[MACE-MPA-0 (machine-learned potential)] In2CTe (R3m), -1% biaxial strain in the (0001) plane: energy relative to the unstrained structure = 1.468 meV atom⁻¹, direction-averaged in-plane stress σip (positive for tension) = -0.947 GPa
[DFT (PBE)] YSc₂InN₄ (#119), ε_biax = +1.2% in the (110) plane: energy relative to the unstrained structure = 4.085 meV atom⁻¹, direction-averaged in-plane stress σip (positive for tension) = 4.381 GPa
[DFT (PBEsol)] rock-salt caesium chloride, ε = +1% along [111], all other strain components zero: energy relative to the unstrained structure = 0.151 meV atom⁻¹, uniaxial stress σ (positive in tension) = 0.197 GPa
[rigid-ion Morse (force field)] octalithium stannate (#148), ε_biax = -1% in the (101̄0) plane: energy relative to the unstrained structure = 1.045 meV atom⁻¹, direction-averaged in-plane stress σip (positive for tension) = -1.857 GPa
[DFT (PBEsol)] HfSi₄C₃Ge₂ (#119), -2% [001] uniaxial strain (remark: doubtful): energy relative to the unstrained structure = 2.904 meV atom⁻¹
[DFT-LDA] CdHg2Te3 (C2), +3% uniaxial strain along [100], other dimensions held: energy relative to the unstrained structure = 4.504 meV atom⁻¹, uniaxial stress σ (positive in tension) = 1.613 GPa
[SevenNet-l3i5 (machine-learned potential)] niobia (#65), +1.2% [100] uniaxial strain: energy relative to the unstrained structure = 1.198 meV atom⁻¹, uniaxial stress σ (positive in tension) = 2.243 GPa
[DFT (r2SCAN)] Sb₄Se₃Te₃, ultrathin sheet, +4.5% in-plane biaxial strain: energy relative to the unstrained structure = 21.78 meV atom⁻¹, mean in-plane stress (σxx + σyy)/2 (negative in compression) = 2.163 N/m